Task: estimate the r2SCAN result for a Ti–La defect pair (Ti_Hf–La_Hf) in HfSiO₄ (I4₁/amd) (charge -1, atom: O with 1 Si at 1.62 Å, 1 Ti at 2.03 Å and 1 La at 2.34 Å, 2.0 Å from the defect).
Answer: Bader charge of O (ground state) -1.44 e and change in the Bader charge of O (from the perfect crystal) 0.04 e

Q: What does r2SCAN give for the Sb vacancy at the Sb core of the 30° Shockley partial in AlSb (F-43m) (Burgers vector 1/6⟨112⟩, line along ⟨110⟩, glide plane (111), core structure: glide set, with its core atoms paired along the line, one defect per 17.5 Å of line)?
A: The distance of its best site from the core's centre (charge -1) is 1.1 Å and the excess Voronoi volume of its best site in the clean core (charge -1) is 7.6 %.

Q: What does LC-ωPBE-D3(BJ)/SMD//B3LYP-D4 give for the aqueous cleavage of the Si-O bond of Si(OH)3-OAl(OH)3⁻ (a cluster model of a silicate of Al) by F⁻ (3 further explicit waters, etchant at 1 mol/L, associative path) (remark: this method missed its lab check; continuum solvation is poor at so high a charge; the metal has fewer neighbors than in many solids, so may react far more easily than its film; the metal may hold too few waters; forms with a further bridge, which can be much lower, were left out)?
A: The Gibbs energy barrier at 25 °C (largest rise from the reactants or any minimum reached first) is 101.3 kJ/mol and the log10 of the Eyring rate per bond in s⁻¹ (25 °C, 1 mol/L of etchant) is -5.0.

Task: estimate the optB88-vdW//rev-vdW-DF2 result for the reaction 1/2 [ScBr3]2(g) + 5/4 Si2H6(g) → ScSi(s) + 3/2 SiBr2(g) + 15/4 H2(g) (remark: this method missed its lab check, putting depositions too far uphill).
Answer: electronic reaction energy 3.18 eV, reaction free energy with each gas at 1 bar (200 °C) 1.05 eV, reaction free energy with each gas at 1 bar (300 °C) 0.66 eV and reaction free energy with each gas at 1 bar (400 °C) 0.26 eV

Q: What does r2SCAN give for a Ga atom (bonded to 4 O at 1.78 to 1.89 Å) in a-In–Ga–Zn–O with cation ratio In:Ga:Zn = 2:3:1 (defect-free, quenched sample 5) (remark: such values missed their lab check; a learned potential made the glass)?
A: The quadrupole coupling C_Q of ⁷¹Ga is -19.6 MHz and the field-gradient asymmetry η is 0.70.

Q: What does r2SCAN+rVV10 give for the reaction SiH2(NEt2)2 → SiH2(NEt2)* + NEt2* (dissociative adsorption) on bare α-Al2O3(0001) (1.37 nm² cell)?
A: The highest occupied level of the slab (before the step, relative to vacuum) is -6.70 eV, the lowest unoccupied level of the slab (before the step, relative to vacuum) is -1.34 eV and the change in the cell's outward dipole (with the products adsorbed, from the surface before the step) is -0.36 e Å.

Q: What does r2SCAN give for Hf on La's site next to Zr on La's site in hexagonal La2O3 (P-3m1) (in its lowest form at each charge) (remark: the supercell may bias an open shell's anisotropy; not checked against measurements)?
A: The slope of the formation energy with tensile biaxial strain in the (001) plane (charge -1, Fermi level at the valence band top) is 154 meV/%, the slope of the formation energy with tensile strain under uniaxial stress along [100] (charge -1, Fermi level at the valence band top, minimum over orientations) is -59 meV/% and the slope of the formation energy with tensile strain under uniaxial stress along [100] (charge -1, Fermi level at the valence band top, maximum over orientations) is 74 meV/%.

Q: What does r2SCAN ΔSCF on r2SCAN+rVV10 geometries give for a B atom (bonded to 3 Cl, and to 3 Co of the surface) of intact adsorbed BCl3 on pristine cobalt (0001) substrate (coverage 1.19 per nm²) (remark: its lab check passed, but had no case like this; at best metastable, as a reacted form is lower)?
A: The core-level B 1s binding energy (from the Fermi level, calibrated to one measured line) is 191.50 eV.

Task: estimate the r2SCAN+rVV10//rev-vdW-DF2 result for the reaction Ti(CH3)2* + H* → Ti(CH3)* + CH4* on Si/Ti-terminated C54-TiSi2(131) (axes a < b < c) (remark: the same calculation in rev-vdW-DF2 missed its lab check; the saddle is only one stage's, and another may be higher; DFT didn't follow the whole path).
Answer: activation barrier from the separately adsorbed reactants 1.47 eV

Task: estimate the HSE06 result for Au on Si's site next to C on Si's site in diamond cubic Si (Fd-3m) (in its lowest form at each charge).
Answer: transition level above valence band (+1/0) 0.26 eV, pressure coefficient of the transition level's height above the valence band (+1/0) -1 meV/GPa and pressure coefficient of the transition level's depth below the conduction band (+1/0) -17 meV/GPa

Task: estimate the ωB97M-V/C-PCM//B3LYP-D4 result for Ge-Ge bond cleavage in GeH₂(GeH₃)-GeH₃ (a cluster model of germanium) by OH⁻ in aqueous solution (2 further explicit waters, etchant at 1 mol/L, direct path with no adduct) (remark: this method missed its lab check; no saddle was found, so a constrained structure stands in for it).
Answer: Gibbs energy of the first transition state relative to the separated reactants (Ge-O forms, Ge-Ge breaks and H transfer, 25 °C) 70.6 kJ/mol

Q: What does r2SCAN molecular dynamics give for one impact of a neutral 50 eV Ar atom on bare Cu(100) (incident along the normal, on a line that passes 0.95 Å from Cu at the top and 1.75 Å from Cu at the top, slab at 0 K, depths below the host's highest atom, negative above it) (remark: one trajectory, not a mean)?
A: The kinetic energy of the projectile (at 0.8 fs) is 50.03 eV, the kinetic energy of the projectile (at 5 fs) is 50.00 eV, the kinetic energy of the projectile (at 9.2 fs) is 49.78 eV, the kinetic energy of the projectile (at 13.4 fs) is 48.74 eV, the kinetic energy of the projectile (at 17.7 fs) is 42.43 eV and the kinetic energy of the projectile (at 21.7 fs) is 25.67 eV.

Task: estimate the r2SCAN + T-matrix and Boltzmann transport result for an interstitial Li atom in cubic diamond (C) (neutral, 1 unpaired electron) (remark: this method missed its lab check; leaves out scattering by the defect's spin or reorientation).
Answer: threshold defect concentration (lowering the lattice thermal conductivity at 300 K by 10%) 3.9e+18 cm⁻³ and threshold defect concentration (lowering the lattice thermal conductivity at 300 K by 50%) 6e+19 cm⁻³

Q: What does r2SCAN give for an O atom (bonded to 2 Ga and 1 Zn at 1.83 to 1.96 Å) in a-In–Ga–Zn–O with cation ratio In:Ga:Zn = 3:2:1 (defect-free, quenched sample 5) (remark: such values missed their lab check; a learned potential made the glass)?
A: The quadrupole coupling C_Q of ¹⁷O is 4.09 MHz and the field-gradient asymmetry η is 0.34.

Q: What does r2SCAN+rVV10 give for β-Si₃N₄(0001) with 6.0 OH and 6.0 NH per nm², after replacing 6.0 OH per nm² by Br (1.50 nm² cell) (remark: the starting surface has a lower form)?
A: The mean Bader charge before the modification (surface Si bonded to 1 Br of the added atoms) is 3.25 e, the mean Bader charge after the modification (surface Si bonded to 1 Br of the added atoms) is 3.13 e, the mean length of the intact back bonds to N before the modification (surface Si bonded to 1 Br of the added atoms) is 1.724 Å and the mean length of the intact back bonds to N after the modification (surface Si bonded to 1 Br of the added atoms) is 1.709 Å.

Task: estimate the HSE06 result for a Ga vacancy with added H near the interface of Al₂SiO₅ on GaN(0001) (3.5 Å into the GaN from interface 1, the Ga face, (0001), of GaN against Al2SiO5) (remark: one site in one model).
Answer: net spin moment (charge state -2) 0.00 μB, length of the H atom's shortest bond, to N (charge state -2) 1.030 Å and intrinsic atomic orbital (IAO) charge of the H atom (charge state -2) 0.34 e